At the RPBE//rev-vdW-DF2 level, cyclo[CH(SiCl2)CHCHCHCH] adsorbed on Si-terminated tetragonal MoSi2(112) (remark: the same calculation in rev-vdW-DF2 missed its lab check; the surface itself rearranges) shows a formation energy ΔE_f with respect to gaseous HCl, SiH4, CH4 and H2 of 4.62 eV. At the r2SCAN with spin–orbit coupling level, L12 MgAg3 (r²SCAN geometry) shows a G/A (ballistic) across (001) of 0.830 ×10¹⁵ S/m², a G/A (ballistic) across (110) of 0.896 ×10¹⁵ S/m² and a G/A (ballistic) across (111) of 0.878 ×10¹⁵ S/m². At the r2SCAN with semicore states level, an O atom (bonded to 2 In and 1 Ga at 1.87 to 2.14 Å) in amorphous 2:1:1 indium-gallium-zinc oxide (defect-free quenched configuration #7) (remark: such values missed their lab check; a learned potential made the glass) shows a ¹⁷O quadrupole coupling C_Q (eQV_zz/h) of 5.92 MHz. According to LAK on r2SCAN geometries, an O atom (bonded to 2 In and 1 Ga; 2.61 Å from the defect) at interstitial H (charge -1; as H on metal; nearest metals Ga at 1.6 Å, Zn at 1.7 Å, Ga at 2.5 Å, Ga at 3.0 Å and In at 3.0 Å) in amorphous 2:3:1 indium-gallium-zinc oxide (remark: such values missed their lab check; a learned potential made the glass; usually not the lowest form at this charge; includes a lasting rearrangement of the glass) has a ¹⁷O quadrupole coupling C_Q (eQV_zz/h) of 4.78 MHz. According to B2GP-PLYP-D3(BJ)//ωB97X-D3(BJ), the unimolecular decomposition of CF3OO(g) to CF3O(g) and O(g) (parent molecule: trifluoromethylperoxyl radical) (remark: not checked against measurements) has a bond dissociation energy at 0 K of 2.43 eV. At the ωB97M(2)//PBE0-D3(BJ) level, the gas-phase reaction Mo((CH3)3CN)2Cl2 → Mo((CH3)3CN)Cl2 + (CH3)3CN (remark: not checked against measurements; a species has a lower, rearranged form) shows a Δ_rH(298 K) of 462.6 kJ mol⁻¹. At the r2SCAN level, the W_Al defect in tetragonal CuAl2 in I4/mcm (remark: not checked against measurements) shows a formation energy above that of the most favorable W site, at the Cu-rich extreme where the formation energy of a native defect falls to zero of 0.00 eV, a formation energy above that of the most favorable W site, at the Al-rich extreme where the formation energy of a native defect falls to zero of 0.22 eV and a ΔE_f relative to the most stable W site (midpoint chemical potentials) of 0.00 eV. At the r2SCAN+rVV10 level, the reaction Ru(tmm)(CO)3 → Ru(tmm)(CO)2* + CO* (Ru(tmm)(CO)3 = tricarbonyl(trimethylenemethane)ruthenium) at a full inhibitor layer of methanethiol (bound by MeSH → CH3S* + ½ H2; 6.3 per nm²) on bare Ru(0001) slab (slab cell with a surface area of 1.57 nm²) (remark: not checked against measurements; from a constrained structure, not a true saddle; the inhibitors move aside, over an unknown barrier; the top may be a constrained point on the way into the layer) shows an E_TS − E(separated reactants) of 1.26 eV and a shift of the transition-state energy by the inhibitor, inhibited less uninhibited surface, each at its best site of 5.20 eV. At the r2SCAN+rVV10 level, the reaction [C2H2N3]* + Mo(CO)6 → [C2H2N3]Mo(CO)5* + CO at a full inhibitor layer of 1,2,4-triazole (bound by triazole + OH* → C2H2N3* + H2O; 2.7 per nm²), less one molecule per cell, on amorphous Al2O3 with 7.2 OH per nm² (1.11 nm² cell) (remark: an unconfirmed saddle; one patch of a glass that a learned potential made; the slab has a lower form) shows a transition-state Bader charge of the reacting N atom of -1.23 e, a transition-state Bader charge of the reacting Mo atom of 1.47 e and a transition-state Bader charge of the reacting C atom of 1.12 e. According to LAK on r2SCAN geometries, an In atom (bonded to 6 O at 2.14 to 2.21 Å) in amorphous In-Zn oxide (In:Zn = 2:1) (defect-free, quenched sample 1) (remark: such values missed their lab check, which had only other elements; a learned potential made the glass) has a C_Q(¹¹⁵In) of -81 MHz. According to RPBE + dilute-defect thermodynamics, the Al_Pd defect in trigonal Pd2Al3 in P-3m1 (remark: not checked against measurements) has an Arrhenius formation energy at 300 °C at exact stoichiometry of 0.48 eV, an E_f^eff (300 °C, 0.2 at.% excess Al) of -0.02 eV and an E_f^eff (300 °C, 0.2 at.% excess Pd) of 1.31 eV. According to r2SCAN, an O atom (bonded to 2 In and 2 Zn; 3.84 Å from the defect) at interstitial H (charge -1; as a hydroxyl; nearest metals Zn at 2.4 Å, Zn at 2.5 Å, Ga at 2.5 Å, Zn at 2.9 Å and Zn at 3.1 Å) in a-InGaZnO4 cooled at a rate of 270 × 10¹² K/s (remark: such values missed their lab check; a learned potential made the glass; metals trap two of the electrons, and in HSE06 such forms are almost never as stable as charge +1) has a ¹⁷O quadrupole coupling C_Q (eQV_zz/h) of -3.50 MHz and an asymmetry parameter of the nuclear quadrupole interaction of 0.82.